Computed values

BaSnSeS in P63mc, no. 186
functional: r2SCAN and r2SCAN+rVV10
largest ω_LO among the polar modes: 330 cm⁻¹

tellurium(VI) oxide in C2/m, no. 12
functional: r2SCAN and r2SCAN+rVV10
largest ω_LO among the polar modes: 726 cm⁻¹